Ni₂GeSi (110) (space group Pmm2, orthorhombic), 6.9 Å film by DFT (r2SCAN) → density of states N(E) averaged over approximately EF ± 0.2 eV 0.349 states/eV per atom
PbSi₃C₄ (space group P3m1, trigonal) by GLLB-SC → hole effective mass (harmonic mean over directions) 0.649 m0
AsPTe₃, neutral P monovacancy (V_P) in a sheet, 30-atom cell by DFT (r2SCAN) → workfunction 4.92 eV
InGaBi₂ (001) (space group P-4m2, tetragonal), 14.2 Å film by PET-OMat-S (machine-learned potential) → surface energy 0.17 J/m2